Simulation summary

Ca₃N₂ (#12)
functional: DFT-r2SCAN
modulus of rigidity: 35 GPa
modulus of elasticity: 91 GPa

Li₂FeW₂O₈ (#2)
functional: r2SCAN+U
mean atomic volume: 10.6 Å³/atom

Nb₄BeC₂ (#63)
functional: DFT-r2SCAN
magnetic moment per atom: 0.00 μB per atom

PbZrO4 (P2/c), (100) surface
functional: DFT-r2SCAN
surface energy per unit area: 1.37 J/m²

rock-salt LiCl
functional: r2SCAN+rVV10
modulus of rigidity: 26 GPa
modulus of elasticity: 62 GPa
observed: shear modulus 20.04 GPa (rock salt, 300 K, Hill average of single-crystal constants, ultrasonic pulse), Young's modulus 47.97 GPa (NaCl structure, polycrystal, 298 K, Voigt-Reuss-Hill average of single-crystal constants, from single-crystal elastic constants)

V₄AlSn (#65)
functional: r2SCAN+DMFT at 600 K with a fixed double counting, paramagnetic
DMFT spectral gap in the paramagnetic state: 0.0 eV
mass enhancement m*/m from DFT+DMFT: 1.29
DMFT Sommerfeld coefficient per mole of formula units: 12.2 mJ/(mol K²)
maximum DMFT instantaneous local moment √⟨m_z²⟩: 1.88 μB
largest PM-state long-lived site magnetic moment along one axis calculated with DMFT: 0.20 μB

RbZnScTe₃ (#63)
functional: r2SCAN+rVV10
ρ_calc: 5.05 g cm⁻³
decomposition energy ΔE_d (compound minus competing phases): -13 meV/atom
cohesive energy per atom: 3.55 eV/atom

Gd2S3-type Sc2O3 (Pnma)
functional: DFT-r2SCAN
magnetic moment per atom: 0.00 μB per atom